{"compound": "amorphous Ga-Zn oxide (Ga:Zn = 2:1)", "system": "Ga atom (bonded to 4 O; 2.94 Å from the defect) at an O vacancy holding one H (charge -1; as H on metal; the missing O was bonded to 2 Ga and 1 Zn; nearest metals Ga at 1.4 Å, Zn at 1.8 Å, Ga at 2.2 Å, Ga at 3.1 Å and Ga at 3.2 Å)", "method": "HSE06 on r2SCAN geometries", "remark": "such values missed their lab check; a learned potential made the glass; metals trap two of the electrons", "quadrupole coupling C_Q of ⁷¹Ga [MHz]": -9.6}